DFT results

OFR2 predicts that ZrPdAuTl intermetallic (space group F-43m, No. 216) has a DOS within ~0.2 eV of EF of 0.417 states/eV per atom and a mean Fermi velocity ⟨vF⟩ of 6.286 10⁵ m/s.
DFT (PBEsol) predicts that Ba2PtNi3 (space group R-3m) (+2% uniaxial strain along [0001]) has a DOS within ~0.2 eV of EF of 0.520 states/eV per atom, a strain energy per atom of 2.020 meV atom⁻¹ and a uniaxial tensile stress (negative in compression) of 1.702 GPa.
SCAN+rVV10 predicts that Nb5Ru intermetallic (space group P4/mmm, No. 123) has a DOS within ~0.2 eV of EF of 0.729 states/eV per atom.
PBEsol+SOC gives FeIrCuZn intermetallic (space group F-43m, No. 216) (remark: doubtful: the average over energy may be far from the value at the Fermi level itself, and can even change the other way) a DOS within ~0.2 eV of EF of 0.729 states/eV per atom.
WC gives V4Mo3Cu intermetallic (space group P4/mmm, No. 123) a DOS within ~0.2 eV of EF of 1.033 states/eV per atom.
r²SCAN+SOC predicts that BaSrNi2Zn2Ge4 (space group C222) (at 4 GPa) has a DOS within ~0.2 eV of EF of 0.458 states/eV per atom.
BEEF-vdW predicts that the iridium boride Ir3B2 (space group Imma, No. 74) (-1.5% uniaxial strain parallel to [001]) has a DOS within ~0.2 eV of EF of 0.369 states/eV per atom.
rVV10 gives 1T-NbSe2 (space group P-3m1, No. 164) (+2.4% uniaxial deformation along [11-20], cell otherwise fixed) a DOS within ~0.2 eV of EF of 0.685 states/eV per atom, a mean Fermi velocity ⟨vF⟩ of 4.000 10⁵ m/s, a strain energy per atom of 4.709 meV atom⁻¹ and a uniaxial tensile stress (negative in compression) of 2.636 GPa.
DFT-LDA predicts that HfSnS2Te2 (space group P-3m1, No. 164) (under biaxial strain of +2% in the (0001) plane) has a DOS within ~0.2 eV of EF of 0.189 states/eV per atom.
r²SCAN+SOC gives Hf4TiMo (space group Amm2) a DOS within ~0.2 eV of EF of 1.050 states/eV per atom.
PBEsol+SOC predicts that Au3Mg4 intermetallic (space group I4/mmm, No. 139) (under biaxial strain of +2.4% in the (110) plane) has a DOS within ~0.2 eV of EF of 0.330 states/eV per atom.
r2SCAN meta-GGA predicts that the titanium niobium silicide TiNbSi4 (space group F222, No. 22) (-2.4% uniaxial strain parallel to [010]) has a DOS within ~0.2 eV of EF of 0.242 states/eV per atom, a strain energy per atom of 8.911 meV atom⁻¹ and a uniaxial tensile stress (negative in compression) of -8.288 GPa.
HSE06 hybrid DFT predicts that Zr3NbCN3 (space group P4/mmm, No. 123) has a DOS within ~0.2 eV of EF of 0.291 states/eV per atom, a GH of 173.9 GPa, an E_Hill of 433.1 GPa, a C11 of 607.2 GPa, a C12 of 108.9 GPa and a C13 of 124.2 GPa.
HSE06 hybrid DFT gives TaTiVMo5 intermetallic (space group I4mm, No. 107) a DOS within ~0.2 eV of EF of 0.581 states/eV per atom.
r2SCAN meta-GGA gives VMnFeGa (space group F-43m) (+1.2% uniaxial strain along [111]) (remark: doubtful) a DOS within ~0.2 eV of EF of 0.729 states/eV per atom, a mean Fermi velocity ⟨vF⟩ of 2.362 10⁵ m/s, a spin polarization around the Fermi energy of -25.48 %, a highest spin magnetic moment among all atomic sites of 3.529 μ_B, a μ_orb of the most magnetic element of 0.015 μ_B and a strain energy per atom of 1.366 meV atom⁻¹.
rVV10 predicts that the nickel sulfide NiS2 (space group P6_3mc, No. 186) (-3.6% uniaxial deformation along [11-20], cell otherwise fixed) has a DOS within ~0.2 eV of EF of 0.389 states/eV per atom, a strain energy per atom of 11.88 meV atom⁻¹ and a uniaxial tensile stress (negative in compression) of -6.436 GPa.
HSE06 hybrid DFT gives Mn4Ni5 intermetallic (space group I4/mmm, No. 139) (remark: not the ground state) a DOS within ~0.2 eV of EF of 0.412 states/eV per atom, a spin polarization around the Fermi energy of -45.88 % and a highest spin magnetic moment among all atomic sites of 3.844 μ_B.
DFT (PBEsol) gives NpAsTe (space group P4/nmm, No. 129) a DOS within ~0.2 eV of EF of 2.595 states/eV per atom, a spin polarization around the Fermi energy of 92.20 % and a highest spin magnetic moment among all atomic sites of 3.563 μ_B.
DFT-LDA gives Fe4CoAl2 intermetallic (space group R-3m, No. 166) (under 4 GPa) a DOS within ~0.2 eV of EF of 0.787 states/eV per atom, a spin polarization around the Fermi energy of 46.74 % and a highest spin magnetic moment among all atomic sites of 1.972 μ_B.
AM05 predicts that Hg2WMoN4 (space group P-6m2) has a DOS within ~0.2 eV of EF of 0.406 states/eV per atom.
DFT-LDA predicts that the iron silicide Fe6Si (space group R-3m, No. 166) (ferromagnetic) has a DOS within ~0.2 eV of EF of 0.899 states/eV per atom, a spin polarization around the Fermi energy of 7.12 % and a highest spin magnetic moment among all atomic sites of 2.344 μ_B.
DFT (PBEsol) predicts that the scandium titanium nitride Sc3Ti2N4 (space group R-3m, No. 166) has a DOS within ~0.2 eV of EF of 0.386 states/eV per atom.
r2SCAN meta-GGA gives the zirconium vanadium nickel germanide ZrVNi2Ge4 (space group P4mm, No. 99) a DOS within ~0.2 eV of EF of 0.464 states/eV per atom, a spin polarization around the Fermi energy of -30.81 % and a highest spin magnetic moment among all atomic sites of 0.965 μ_B.
WC predicts that Pb2CSn (space group Ama2, No. 40) has a DOS within ~0.2 eV of EF of 0.329 states/eV per atom.